Ta3Nb5P8 [P1]; hybrid DFT (HSE06); theoretical occupied-unoccupied gap: 0.066 eV
ordered Ge$_{2.5}$Si$_{4.5}$C [Cm]; DFT (r2SCAN); theoretical occupied-unoccupied gap: 0.000 eV
Tl2SiSe3 [P-1], I substituting for Se (site 3 of 3), 5.56% I; RS-DDH; theoretical occupied-unoccupied gap: 1.247 eV; total spin moment per cell: 1 μB; largest atomic spin magnetic moment: 0.208 μB
triclinic Ba2LaRuO6 [P-1], N incorporated on the O sublattice (site 3 of 3), on 1 of 24 sublattice sites; DFT (PBEsol) (remark: not the ground state; doubtful: the moment doesn't fit the electron count, so bands are partly filled on this k-mesh); theoretical occupied-unoccupied gap: 0.000 eV